First-principles data

crystal  method  remark  result
the gas-phase ligand exchange BBr3 + SiCl4 → BBr2Cl + SiBrCl3  PW6B95-D3(BJ)//ωB97X-D3(BJ)  not checked against measurements  enthalpy change of the reaction at 298 K -4.6 kJ mol⁻¹
protonolysis reaction TaI5 + (CH3)2NNH2 → Ta(CH3N(CH3)NH)I4 + HI in the gas phase  PBE0-D3(BJ)//ωB97X-D3(BJ)  the same calculation in ωB97M-V missed its lab check on transition metals' reaction enthalpies  enthalpy change of the reaction at 298 K -36.7 kJ mol⁻¹
gas-phase reaction Ti(CH3)Cl3 + CH3OH → Ti(CH3O)(CH3)Cl2 + HCl  CCSD(T)//ωB97X-D3(BJ)  the same calculation in ωB97M-V missed its lab check on transition metals' reaction enthalpies  enthalpy change of the reaction at 298 K -10.9 kJ mol⁻¹
gas-phase reaction SiH3N(CH3)2 + H2O2 → SiH3OOH + HN(CH3)2  CCSD(T)//ωB97X-D3(BJ)  -  enthalpy change of the reaction at 298 K -32.0 kJ mol⁻¹
gas-phase reaction SnCl2I2 + HI → SnClI3 + HCl  ωB97M-V//ωB97X-D3(BJ)  -  enthalpy change of the reaction at 298 K -19.8 kJ mol⁻¹; ΔrG(100 °C, 1 bar) -16.2 kJ mol⁻¹; ΔrG(200 °C, 1 bar) -15.0 kJ mol⁻¹; ΔrG(300 °C, 1 bar) -13.7 kJ mol⁻¹; ΔrG(400 °C, 1 bar) -12.3 kJ mol⁻¹
the gas-phase ligand exchange Al(CH3CH(CH3)O)(CH3)2 + SiCl(CH3)3 → Al(CH3CH(CH3)O)(CH3)Cl + Si(CH3)4  PBE0-D3(BJ)//ωB97X-D3(BJ)  not checked against measurements  enthalpy change of the reaction at 298 K -53.5 kJ mol⁻¹
the gas-phase protolysis Mo((CH3)3CN)2(N(CH3)2)2 + N2H4 → Mo((CH3)3CN)2(N(CH3)2)(NH2NH) + HN(CH3)2  PBE0-D3(BJ)//ωB97X-D3(BJ)  the same calculation in ωB97M-V missed its lab check on transition metals' reaction enthalpies  enthalpy change of the reaction at 298 K 3.0 kJ mol⁻¹
the gas-phase protolysis GaF2I + HI → GaFI2 + HF  CCSD(T)//ωB97X-D3(BJ)  -  enthalpy change of the reaction at 298 K -46.4 kJ mol⁻¹
gas-phase reaction W(OH)3Cl3 + H2O → W(OH)4Cl2 + HCl  CCSD(T)//ωB97X-D3(BJ)  the same calculation in ωB97M-V missed its lab check on transition metals' reaction enthalpies  enthalpy change of the reaction at 298 K -7.1 kJ mol⁻¹
gas-phase silylation Ti(N(CH3)2)2Cl2 + Si2H6 → Ti(N(CH3)2)2(SiH3)Cl + SiH3Cl  ωB97M-V//ωB97X-D3(BJ)  not checked against measurements  enthalpy change of the reaction at 298 K 82.6 kJ mol⁻¹; ΔrG(100 °C, 1 bar) 81.2 kJ mol⁻¹; ΔrG(200 °C, 1 bar) 81.3 kJ mol⁻¹; ΔrG(300 °C, 1 bar) 81.5 kJ mol⁻¹; ΔrG(400 °C, 1 bar) 81.8 kJ mol⁻¹
vapor-phase conversion of CoCl2 and AlH(CH3)2 into CoHCl and Al(CH3)2Cl by exchange of ligands  r²SCAN-D4//ωB97X-D3(BJ)  not checked against measurements  enthalpy change of the reaction at 298 K -8.7 kJ mol⁻¹
gas-phase reaction GeCl4 + (CH3)2NNH2 → GeCl3NHN(CH3)2 + HCl  CCSD(T)//ωB97X-D3(BJ)  -  enthalpy change of the reaction at 298 K 23.4 kJ mol⁻¹
vapor-phase conversion of RuHF4 and SiH4 into RuH2F3 and SiH3F by exchange of ligands  PW6B95-D3(BJ)//ωB97X-D3(BJ)  not checked against measurements; a species has a lower, rearranged form; a species is a high-lying doublet, not what would really form  enthalpy change of the reaction at 298 K -30.9 kJ mol⁻¹
the gas-phase oxidative addition TaHCp2 + CH3OH → TaH2(CH3O)Cp2  PBE0-D3(BJ)//ωB97X-D3(BJ)  the same calculation in ωB97M-V missed its lab check on transition metals' reaction enthalpies; strong spin-orbit coupling is left out; the path may end in a higher isomer of the product  enthalpy change of the reaction at 298 K -130.6 kJ mol⁻¹
gas-phase oxidative addition of N2H4 to Pt(CH3)2(CO) to form Pt(CH3)2(NH2)2(CO)  PBE0-D3(BJ)//ωB97X-D3(BJ)  the same calculation in ωB97M-V missed its lab check on transition metals' reaction enthalpies  enthalpy change of the reaction at 298 K -52.7 kJ mol⁻¹
gas-phase reaction Zr(CH3O)3Cl + CH3OH → Zr(CH3O)4 + HCl  PW6B95-D3(BJ)//ωB97X-D3(BJ)  the same calculation in ωB97M-V missed its lab check on transition metals' reaction enthalpies  enthalpy change of the reaction at 298 K 37.4 kJ mol⁻¹